First-principles data

- silicon carbodiimide nitride (Si₂CN₄) [Aea2], cobalt-for-silicon substitution: DFT-HSE06 nearest-neighbour Co–N distance, charge state +1 1.81 Å, Co displacement from the ideal lattice site, charge state +1 0.06 Å, nearest-neighbour Co–N distance, charge state 0 1.82 Å, Co displacement from the ideal lattice site, charge state 0 0.08 Å, nearest-neighbour Co–N distance, charge state -1 1.85 Å, Co displacement from the ideal lattice site, charge state -1 0.15 Å